Computed values

tetragonal MoIr2Al (P4/mmm) | DFT-PBEsol | C13: 209.0 GPa | C33: 416.2 GPa | C44: 200.4 GPa | Poisson's ratio (Voigt–Reuss–Hill average): 0.256 | longitudinal sound velocity vl (polycrystalline): 5.852 km s⁻¹ | speed of sound (shear waves, polycrystal): 3.353 km s⁻¹